First-principles data

Q: What does B3LYP-D4/C-PCM with no outer waters give for [Mg(C2H6O7P2)(H2O)4] in water (octahedral, singlet, ligand bound by 2 phosphoryl O, protonated at alcohol O and phosphoryl O ×2; ligand, in any protonation state: 1-hydroxyethane-1,1-diphosphonate)?
A: The shortest bond length from Mg to the ligand's phosphoryl O is 2.022 Å, the longest bond length from Mg to the ligand's phosphoryl O is 2.044 Å, the shortest bond length from Mg to water is 2.105 Å and the longest bond length from Mg to water is 2.114 Å.